First-principles data

At the PBEsol level, Ba substituting for Sr in orthorhombic SrSnO3 (space group Pnma) (1 in 8) shows a ΔE_sub of 0.31 eV.
According to r²SCAN+D3(BJ), substitutional Br on the Se site (Br_Se) (site 4 of 4) in InGaSe₂ (space group No. 156) (substitution level 1/16) (remark: doubtful: the moment doesn't fit the electron count, so bands are partly filled on this k-mesh) has a total spin magnetic moment of the cell of 0.600 μB and a largest local magnetic moment (spin contribution) of 0.050 μB.
At the HSE06 level, Au₂Cu₃ (space group No. 71) shows an electronic density of states near the Fermi level (within about 0.2 eV) of 0.227 states/eV per atom.
At the HISS level, the (010) surface of HgZn4S3Te2 (space group Cm) (6.1 Å film) shows a calculated bandgap energy of 2.93 eV.
At the r2SCAN level, the neutral Ni vacancy (V_Ni) in SrMnNiGe₂ (space group No. 119) (25-site supercell, all Δμ = 0 relative to the elemental phases) shows a formation energy E_f of 1.33 eV.
At the r2SCAN level, the neutral Sr vacancy (V_Sr) in SrPtZn (space group No. 129) (supercell size: 24 atoms) shows a mean outward relaxation of the nearest neighbours around the defect of -0.011 Å and a largest host-atom relaxation distance of 0.240 Å.
According to PBEsol, BaNiGe (0 0 1) (space group No. 64) (15.4 Å thick film) has a WF of 3.97 eV.
At the r2SCAN level, the neutral Ga vacancy (V_Ga) (5-fold site) in Ca₂Ir₄Ga₃Sn (space group No. 115) (supercell size: 30 atoms) shows a mean outward relaxation of the nearest neighbours around the defect of -0.542 Å and a largest host-atom relaxation distance of 1.421 Å.
According to PBEsol, the neutral Al vacancy (V_Al) (site 1 of 4) in CuAl₇ (space group No. 123) (supercell size: 32 atoms) has an electronic density of states near the Fermi level (within about 0.4 eV) of 0.388 states/eV per atom.
At the HSE12 level, InMnI₃ (space group No. 12) (remark: not the ground state) shows a calculated bandgap energy of 3.21 eV.
At the HSE06 level, ZrWO₄ (1 1 0) (space group No. 141) (7.0 Å thick film) shows an electronic density of states near the Fermi level (within about 0.2 eV) of 0.235 states/eV per atom.
At the r2SCAN level, Co₅Ge₃ (space group No. 193) shows a cell parameter a of 6.873 Å and a length of lattice vector c of 4.760 Å.
At the r2SCAN level, substitutional Rh on the In site (Rh_In) in wurtzite indium(III) nitride (substitution level 1/18) shows a cell parameter a of 3.543 Å, a length of lattice vector c of 5.708 Å, an average distance from the dopant site to its 4 nearest neighbors of 2.002 Å and a ΔV/V (per-atom volumes) of -0.456 %.
According to PBEsol+SOC, substitutional Ge on the O site (Ge_O) (site 3 of 4) in TaVO₅ (space group No. 62) (substitution level 1/20) has a total spin magnetic moment of the cell of 1.997 μB and a maximum magnitude of the site-projected orbital moment of 0.082 μB.
According to r2SCAN, a neutral Br vacancy (next to 3 Ca) in a sheet of Ca2MnBr6 (27-atom cell) has an out-of-plane distance between the outermost atoms of 3.355 Å, a mean outward relaxation of the nearest neighbours around the defect of 0.332 Å and a largest host-atom relaxation distance of 0.385 Å.
According to PBEsol, La₂Pd₆Al (101̄1) (space group No. 166) (9.6 Å thick film) has a WF of 3.85 eV.
According to SCAN+rVV10, MnFeB₂ (space group No. 109) (remark: doubtful: it includes the strain energy of another functional's geometry) has a ΔE_mix vs. I41/amd MnB and I41/amd FeB of -31.57 meV atom⁻¹.
According to r²SCAN+rVV10, MgCoAs (1 1 0) (space group No. 62) (6.7 Å thick film) (remark: doubtful) has an electronic density of states near the Fermi level (within about 0.2 eV) of 0.290 states/eV per atom, a degree of spin polarisation around EF of 56.92 % and a largest local magnetic moment (spin contribution) of 1.619 μB.
At the rVV10 level, substitutional Sc on the Hf site (Sc_Hf) in HfSn₃S₇Te (space group No. 156) (substitution level 1/4) shows an electronic density of states near the Fermi level (within about 0.4 eV) of 0.249 states/eV per atom.
According to WC, MgZnSiGeO₆ (space group No. 8) (remark: doubtful: it includes the strain energy of another functional's geometry) has a ΔHf of -2.06 eV per atom.
At the PET-OMAD-S (machine-learned potential) level, substitutional Zr on the Ta site (Zr_Ta) in TiTaNbRh (space group No. 216) (substitution level 1/8) shows a ΔE_sub of 0.08 eV.
At the LDA level, substitutional P on the S site (P_S) in 2H-tantalum(IV) sulfide (substitution level 1/16) (remark: doubtful: it includes the strain energy of another functional's geometry) shows a ΔE_sub of 2.03 eV.
According to PBEsol+U+SOC, ScInGaCrO₆ (space group No. 146) has a total magnetic moment per atom of 0.30 μB per atom.
At the PET-OMat-S (machine-learned potential) level, Pd8InSn2 (space group Immm) shows a Voigt–Reuss–Hill shear modulus of 41.78 GPa, a Hill Young's modulus EH of 113.3 GPa, a Hill-averaged Poisson ratio of 0.356, a polycrystalline longitudinal sound velocity of 4.218 km s⁻¹, a polycrystalline transverse sound velocity of 1.994 km s⁻¹ and a θD from the mean sound velocity of 258.3 K.
At the PBEsol level, Li₂EuGeS₄ (1 0 0) (space group No. 121) (13.0 Å thick film) shows a surface formation energy of 0.47 J m⁻².
At the r2SCAN level, Ta2VO6 (space group C2/m) (remark: doubtful) shows a directionally averaged hole effective mass (harmonic mean) of 6.262 m_0.
According to optB86b-vdW, substitutional Sb on the Ge site (Sb_Ge) (site 1 of 11) in SnGe₁₁ (space group No. 6) (substitution level 1/44) (remark: doubtful) has an electronic density of states near the Fermi level (within about 0.4 eV) of 0.109 states/eV per atom.
At the HSE06 level, substitutional Cl on the O site (Cl_O) (site 2 of 2) in rhenium dioxytrifluoride (space group No. 14) (substitution level 1/16) (remark: doubtful: the result may have an error that comes from the set-up or the analysis) shows a largest local magnetic moment (spin contribution) of 0.438 μB.
According to PBEsol, Ba₁₀Bi₄O₃ (space group No. 139) has an electronic density of states near the Fermi level (within about 0.4 eV) of 0.465 states/eV per atom.
At the PBEsol level, GdPd₂Si₃ (space group No. 191) shows a polycrystalline longitudinal sound velocity of 4.953 km s⁻¹, a polycrystalline transverse sound velocity of 2.271 km s⁻¹ and a θD from the mean sound velocity of 301.4 K.
At the r2SCAN level, the (100) surface of VWRu (space group P4/nmm) (7.6 Å film) shows a WF of 3.94 eV.
According to rVV10, a sheet of Tl2O2ClBr (space group Pmm2) (2 layers) has an electron effective mass m* of 0.24 m_0.